{"compound": "monoclinic Li2CdTi6C3", "space_group": "Cm", "method": "DFT-PBEsol", "mean interatomic distance between lithium and its 12 nearest neighbouring atoms [Å]": 3.056, "mean interatomic distance between cadmium and its 12 nearest neighbouring atoms [Å]": 3.047}
{"compound": "triclinic Li3MgSc4Pt4", "space_group": "P-1", "method": "DFT-r2SCAN", "mean interatomic distance between lithium and its 12 nearest neighbouring atoms [Å]": 2.887}